First-principles data

intact Si–Si bond near the interface between SiO2 and relaxed Si0.25Ge0.75(001), 0.4 Å into the Si0.25Ge0.75 from interface 1, at a site bonded to 1 Ge + 1 O + 2 Si by HISS (remark: one site in one model; shallow levels aren't counted) => thermodynamically stable charge state for all Fermi levels in the Si0.25Ge0.75 gap 0.00 e